Simulation summary

Formula, Symmetry, Method, Result
CrNiSe2, No. 164, WC, net magnetic moment 0.56 μB/atom
Lu3O7Ta, No. 65, vdW-DF-cx, calculated band gap 2.99 eV